Calculated properties

Crystal; Space group; Case; Method; Remark; Result
Pca2₁ Hf0.5Zr0.5O2:N (3.12% anion-site substitution, 1.56% of O sites vacant for charge compensation); -; (111) film, -2% biaxial strain, Hf16Zr16O61N2 SQS cell, homogeneous polarization switching with polar and spacer layers interchanged; HSE06 on r²SCAN+rVV10 geometries; not checked against measurements; energy barrier for polarization reversal 57.0 meV per formula unit
amorphous In-Ga-O with In:Ga = 1:5; -; "O atom (neighbours Ga at 1.85 Å (which has 5 O), Ga at 1.87 Å (5 O), Ga at 1.88 Å (3 O); 5.05 Å from the defect) at an O vacancy holding one H (charge 0; as H on metal; the missing O was bonded to 3 Ga; nearest metals Ga at 2.1 Å, Ga at 2.3 Å, Ga at 2.5 Å, Ga at 3.2 Å and In at 3.4 Å)"; LAK on r²SCAN geometries; "not checked against measurements; a learned potential made the glass; this form is never the stable one in HSE06"; "¹⁷O isotropic hfcc -30.4 MHz; smallest-magnitude principal component of the oxygen-17 hyperfine interaction -20.0 MHz; intermediate-magnitude ¹⁷O A-tensor principal component -20.2 MHz; ¹⁷O hyperfine tensor eigenvalue of greatest magnitude -51.1 MHz"
Hf1 O4 Zr1; Pc, monoclinic; Sr_Hf-La_Zr pair, polar orthorhombic phase, Hf and Zr in alternate (001) planes, charge 0, spin 1/2, about C1 symmetry, nucleus: Zr with 8 O at 2.03 to 2.59 Å, 2.2 Å from the atom with the most spin; PBEsol on HSE06 geometries; "the defect's images may have set the spin's place; the isotropic part is numerically unsure by about 3 MHz; the isotropic part lacks core polarization"; ⁹¹Zr Fermi contact term A_iso 9.43 MHz
elementary step N2O* → NO* + N* on CO-covered Rh(111) with 9.9 preadsorbed CO per nm²; -; 1.01 nm² surface supercell; r²SCAN+rVV10//rev-vdW-DF2; "the same calculation in rev-vdW-DF2 missed its lab check on clean surfaces' barriers; the barrier may be too high, as the path starts above the reactants' lowest state; the barrier may be too low, as DFT didn't follow the whole path; an earlier saddle may be higher; the slab's lower magnetic state isn't used"; "E_a from the adsorbed reactant 0.87 eV; reverse barrier referenced to the products adsorbed separately 1.71 eV; transition-state energy relative to the gas-phase reactant 0.12 eV; transition-state destabilization relative to the clean surface, both energies referenced to the gas (positive = less stable) 0.75 eV"
hydroxylated monoclinic HfO2(-111), with 2.3 terminal OH, 2.3 bridging OH and 2.3 H2O per nm²; -; reaction O-H* + Hf(NEtMe)4 → O-Hf(NEtMe)3* + HNEtMe (first ligand exchange), 1.31 nm² cell; rev-vdW-DF2//r²SCAN+rVV10; "not checked against measurements; includes a rearrangement of the surface; other bonds change too"; reactant adsorption energy (negative if bound) -1.23 eV
Si(100)-(2×1):H with one H bonded to each Si of every dimer; -; "band of the C-C stretch of CH3 bonded to C (mixed with the N-C stretch of CH2 bonded to C and N; the 3rd highest in wavenumber of 3 such; 2 modes per cell) at the reacting site after the step Si-H* + Hf(NEtMe)4 → Si-Hf(NEtMe)3* + HNEtMe, 1.2 nm² supercell"; r²SCAN+rVV10; "not checked against measurements; the product may have lower forms"; I_IR per cell (E ⊥ surface) 4.8 km/mol
HfSiO4; I41/amd; P on Si's site next to Ti on Hf's site, charge -2, spin 1/2, about C1 symmetry, nucleus: O with 1 Si at 1.62 Å, 1 Ti at 2.11 Å and 1 Hf at 2.21 Å, 2.11 Å from the atom with the most spin; r²SCAN on HSE06 geometries; in a test radical the isotropic part was over 25% off the all-electron value; "Fermi contact hyperfine coupling a_iso of ¹⁷O 2.23 MHz; uniaxial hyperfine constant b of the oxygen-17 nucleus (A∥ = a + 2b) -1.01 MHz"
SiH3CH3 adsorbate on a C54-type TiSi2(111) slab with Si termination and 3.7 preadsorbed N(CH3)2 per nm²; -; 1.36 nm² surface supercell; rev-vdW-DF2; this method missed its lab check on clean surfaces; adsorption energy ΔE_ads (exothermic negative) -0.30 eV
tetragonal SrTiO3; I4/mcm, tetragonal; point defect Ag_Ti, net spin moment: 2 μB for charge -1, 1 μB for charge -2; HISS + one-dimensional multiphonon theory with HSE06 coupling; "depends on the cell's size; may include a distortion of the host itself; from an extrapolated curve; depends on where the coupling is taken; such values missed their lab check badly, and real capture can be far faster"; σ_n(T = 300 K) for direct multiphonon capture of an electron at a defect of charge -1 3.1e-18 cm²
amorphous In-Ga-Zn-O (In:Ga:Zn = 2:1:3); -; O atom (neighbours Zn at 2.06 Å (which has 4 O), Zn at 2.13 Å (5 O), In at 2.14 Å (5 O), In at 2.16 Å (6 O)), defect-free, melt-quenched sample 4, broadened by 1 eV, energy scale aligned to the experimental peak of ZnO; r²SCAN with half a core hole; "such values missed their lab check; a learned potential made the glass"; "O K-edge onset energy (σ = 0.25 Mb) 530.96 eV; centroid energy of the O K-edge absorption spectrum between 528 and 548 eV 538.46 eV; oxygen K-edge absorption peak energy (1st of 4 peaks) 533.1 eV; O K-edge photoabsorption peak location (no. 2 of 4) 537.9 eV; energy position of peak 3 of 4 in the O K-edge absorption spectrum 540.0 eV; photon energy of the 4th of 4 absorption maxima at the oxygen K edge 543.2 eV"
wz-Al0.67Sc0.33N with a cation-site Y concentration of 16.7%; -; (0001) thin film, in-plane biaxial strain 0%, one Al24Sc16Y8N48 quasirandom supercell, homogeneous ferroelectric switching along the path through the planar h-BN-like configuration; PBEsol; not checked against measurements; "energy barrier for polarization reversal 132.1 meV per formula unit; E_reversed − E_initial (dopants fixed in place) -0.1 meV per formula unit"
α-quartz SiO2; -; V_Si-V_O pair, lowest-energy configuration for each charge state; r²SCAN; "depends on the cell's size; not checked against measurements"; "relaxation volume ΔV_rel of the -1 charge state, Fermi energy at the valence band edge -11.7 Å^3; relaxation volume of the defect with charge -1, electron chemical potential at the CBM -26.6 Å^3"
clean titanium (0001) surface; -; ordered monolayer of the amine C8H19N (R-NH2 → RNH2*, R = octyl), surface density 3.85 molecules per nm², 2 in each cell; r²SCAN+rVV10 on rev-vdW-DF2 geometries; "not checked against measurements; r2SCAN+rVV10's magnetism here may be an artefact"; WF of the uncoated surface 4.62 eV
short-circuited capacitor of tetragonal P4mm KNbO3(001) with Ni-terminated NiAl(001) electrodes; -; film 16 cation planes thick, bottom/top terminal layers NbO2/KO, CsCl-type NiAl electrodes adopting the film's in-plane lattice parameter, abrupt, single-domain, polarization directed toward the upper interface, layer count begins at the interface the polarization points away from; r²SCAN+rVV10; not checked against measurements; "out-of-plane polar offset Δz(cation–anion) at cation plane 1 0.11 Å; out-of-plane polar offset Δz(cation–anion) at cation plane 2 0.12 Å; out-of-plane polar offset Δz(cation–anion) at cation plane 3 0.15 Å; out-of-plane polar offset Δz(cation–anion) at cation plane 4 0.11 Å; out-of-plane polar offset Δz(cation–anion) at cation plane 5 0.15 Å; out-of-plane polar offset Δz(cation–anion) at cation plane 6 0.10 Å"
Ga2O3 with an amorphous structure; -; "Ga atom (neighbours O at 1.83, 1.85, 1.86, 1.93 and 2.31 Å; nearest metal Ga at 2.94 Å; 1.93 Å from the defect) at an O vacancy (charge +2; the missing O was bonded to 3 Ga; nearest metals Ga at 1.9 Å, Ga at 2.2 Å, Ga at 2.9 Å, Ga at 3.0 Å and Ga at 3.2 Å)"; LAK ΔSCF on r²SCAN geometries; "not checked against measurements; a learned potential made the glass; includes a lasting rearrangement of the glass; without the cell's charged background, about 0.2 eV higher per unit of positive charge"; Ga 2p BE shift vs. mean Ga BE of the defect-free film 0.50 eV
amorphous In-Ga oxide (In:Ga = 2:1); -; "In atom (neighbours O at 2.05, 2.11, 2.18, 2.20, 2.26 and 2.58 Å; nearest metal Ga at 3.11 Å; 2.55 Å from the defect) at interstitial H (charge +1; as a hydroxyl; nearest metals In at 2.5 Å, In at 2.6 Å, Ga at 2.6 Å, In at 3.0 Å and In at 3.3 Å)"; LAK ΔSCF on r²SCAN geometries; "not checked against measurements; a learned potential made the glass; without the cell's charged background, about 0.2 eV higher per unit of positive charge"; In 3d BE shift vs. mean In BE of the defect-free film 0.25 eV
AlN(10-10), with one F on each top Al and one H on each top N; -; band of the antisymmetric Al-N stretch of NH bonded to three Al (7 modes per cell), 0.9 nm² supercell; r²SCAN+rVV10; not checked against measurements; I_IR per cell (E ⊥ surface) 1.5 km/mol
conversion of adsorbed dicarbonyl(cyclopentadienyl)ethylruthenium to Ru(C2H4)Cp(CO)2* + H* on Ru(0001) precovered by 3.1 C2H5 per nm²; -; 1.59 nm² surface supercell; harmonic transition-state theory on optB88-vdW//rev-vdW-DF2; "the same calculation in rev-vdW-DF2 missed its lab check on clean surfaces' barriers; the barrier may be too high, as the path starts above the reactants' lowest state; any barrier to entering the layer is left out; may be too fast, as any rise to the separated fragments isn't counted"; log10 of the reactive sticking probability at 300 °C, assuming no blocking by the layer 0.0
gas-phase reaction SiH2I2 + CH3SH → SiH2ISCH3 + HI; -; -; PW6B95-D3(BJ)//ωB97X-D3(BJ); "the same calculation in ωB97M-V missed its lab check on activation energies; part of the path wasn't followed, so the barrier may be higher"; ΔH‡(298 K) relative to separated reactants on the singlet surface 60.6 kJ/mol
thermally activated (plasma-free) ALD of RuAl on RuAl(110) exposing both Al and Ru, half-cycles in the order RuCl4, Al(C2H5)3; -; doses: 10 Pa for 2 s then 100 Pa for 10 s, with 5 s purges; a mean-field microkinetic model on optB88-vdW//rev-vdW-DF2 (worse than guessing on published processes); "this model missed its lab check; growth from the precursor alone may be false; no growth of RuAl, with solid C favoured; that may be false, as this functional puts deposition too far uphill"; "net growth per cycle of aluminum at a deposition temperature of 100 °C 0.00 atoms/nm²; net growth per cycle of ruthenium at a deposition temperature of 100 °C 0.00 atoms/nm²"
Ta2N; P-31m; Be migration by the vacancy mechanism, on Ta's site, paired with a vacancy of Ta; optB86b-vdW on r²SCAN geometries; "not checked against measurements; activation energies built on it missed their lab check"; "E_m in the (001) plane 3.15 eV; upper bound on the 3D migration barrier 3.39 eV; highest saddle-point energy for solute jumps, relative to the most stable solute–vacancy pair 3.15 eV"
chd adsorbed on Ir(111) precovered with 3.1 acac per nm²; -; 1.61 nm² cell, acac: acetylacetonate, chd: 1,3-cyclohexadiene; r²SCAN+rVV10//rev-vdW-DF2; "the same calculation in rev-vdW-DF2 missed its lab check on clean surfaces; the layer has a lower arrangement that the search missed; the search may have missed a lower arrangement of the layer"; adsorption energy ΔE_ads (exothermic negative) -0.49 eV
ZrSi2; Cmcm; dissolved Cu, rich limits set by the pure elements or spontaneous vacancies, ignoring other compounds; PBEsol on r²SCAN geometries; the same calculation in r2SCAN missed its lab check; "equilibrium activation energy Q for diffusion via Zr vacancies in the Zr-rich limit, measured from its lowest-energy site 11.55 eV; equilibrium E_a for Si-vacancy-assisted diffusion from the ground-state site, Zr-rich 1.49 eV; equilibrium E_a for Zr-vacancy-assisted diffusion from the ground-state site, Si-rich 5.86 eV; equilibrium activation energy Q for diffusion via Si vacancies in the Si-rich limit, measured from its lowest-energy site 2.62 eV"
[1-210] symmetric tilt grain boundary with boundary plane (20-25) in hcp Hf; -; -; PBEsol + Landauer transport; "the same calculation in r2SCAN missed its lab check; a lower structure may exist"; "area-specific resistance 1.77 fΩ m²; electron reflection coefficient R (mean) 50.5 %; Landauer conductance per unit cross-sectional area 0.2856 ×10¹⁵ S/m²"
zinc-blende InP; F-43m, cubic; O_P-C_P pair, charge 0, atom: O with 3 In at 2.21 Å, part of the defect; PBEsol ΔSCF on r²SCAN geometries; "such values missed their lab check; one k-point can split like atoms by about 0.3 eV"; ΔE_B(O 1s) relative to O_P (q = +1) -0.62 eV
amorphous Ga-Zn-O with Ga:Zn = 5:1; -; Ga atom (bonded to 6 O at 1.90 to 2.12 Å), undefected host, quenched structure no. 7; LAK on r²SCAN geometries; "such values missed their lab check; a learned potential made the glass"; C_Q(⁷¹Ga) -15.4 MHz
(001) silicon with Hf0.5Zr0.5O2 over an interlayer of SiO2; -; "Si atom (bonded to 4 O at 1.59 to 1.62 Å; 3.5 Å from the defect's centre; 1.7 Å into the amorphous SiO2 from the SiO2/Hf0.5Zr0.5O2 interface nearest the channel's lower face) at an O vacancy (charge +2; 0.9 Å into the amorphous Hf0.5Zr0.5O2 from the SiO2/Hf0.5Zr0.5O2 interface nearest the channel's lower face) in a stack"; HSE06 ΔSCF; "atoms' shifts narrowly missed their lab check; one small model of the interface; includes a wider rearrangement of the stack; atoms move off their sites; the frozen core made Si's shifts 12% too large in test molecules"; Si 2p core-level shift (CLS) referenced to the same atom in the defect-free cell -0.12 eV
an adlayer of atomic N on Al/Cu-terminated η2-CuAl(001) (axes b < c < a); -; 1.23 nm² cell; RPBE//rev-vdW-DF2; "not checked against measurements; the surface itself rearranges; may be far too high, as forms that rebuild the surface were set aside"; average formation energy per adsorbed species at 8.1 per square nanometre, relative to N2 in the gas phase -0.34 eV
BN; F-43m; Ag on B's site; DD-RSH-CAM; less sure for a partly filled d or f shell; "(-2/-1) CTL above the VBM 4.04 eV; (-2/-1) CTL below the CBM 2.50 eV"
monoclinic ZrO2; P21/c; Be on Zr's site, charge 0, atom: Zr with 7 O at 2.04 to 2.29 Å and 1 Be at 2.79 Å, 2.8 Å from the defect; HSE06 ΔSCF on r²SCAN geometries; "such values missed their lab check, which had only other elements; metastable, as the same atoms form a lower defect"; change in zirconium 3d binding energy from its perfect-crystal value -0.04 eV
•Ga≡N3 defect near the interface of SiO2 on polar-face Al0.25Ga0.75N; -; 0.6 Å into the Al0.25Ga0.75N from interface 1, the metal face, (0001), of Al0.25Ga0.75N against SiO2, total charge 0, reaction: among the atoms of Ga-H + HF, a step that breaks Ga-H and O-H and forms Al-F, Ga-O, Ga-O and H-H; HISS; "one path at one site in one model; may include a change elsewhere in the stack; not checked against measurements"; reaction energy, ΔE 0.76 eV
(001) silicon with HfO2 over an interlayer of SiO2; -; "Si atom (bonded to 1 O at 1.67 Å, 1 N at 1.71 Å and 2 Si at 2.30 to 2.32 Å; bonded to the added N; 0.7 Å into the Si from the Si/SiO2 interface at the channel's upper face) at a Si dangling bond (backed by two Si and one O) with added NH2 (charge 0; 0.2 Å into the amorphous SiO2 from the Si/SiO2 interface at the channel's upper face) in a stack"; PBEsol ΔSCF on HSE06 geometries; "atoms' shifts narrowly missed their lab check; one small model of the interface; the frozen core made Si's shifts 12% too large in test molecules"; "Si 2p binding energy shift with respect to the average in the interior of defect-free silicon 0.97 eV; ΔE_init(Si 2p) relative to the mean binding energy inside the defect-free Si 0.33 eV; Si 2p XPS shift, screening part (ref. average peak position inside defect-free silicon) 0.64 eV"